First-principles data

Task: estimate the r²SCAN+rVV10 result for Fr4CrTe4 (I-42m).
Answer: distance to the next valence band of its spin 0.00 eV

Task: estimate the r²SCAN+rVV10 result for Li₃CmTe₃ (R-3, rhombohedral).
Answer: distance to the next valence band of its spin 0.01 eV